Calculated properties

HSE06 gives Sr2CaSbBr2Cl (space group P4/mmm, No. 123) (remark: doubtful: it includes the strain energy of another functional's geometry) a formation energy referenced to the P4/mmm phases of Sr2CaSbBr3 and Sr2CaSbCl3 of 1.756 meV per atom.

PBEsol+D3 predicts that Sr2CaSbBrCl2 (space group P4/mmm) (remark: doubtful: the cell and its end members may not have kept one structure) has a formation energy referenced to the P4/mmm phases of Sr2CaSbBr3 and Sr2CaSbCl3 of 2.518 meV per atom.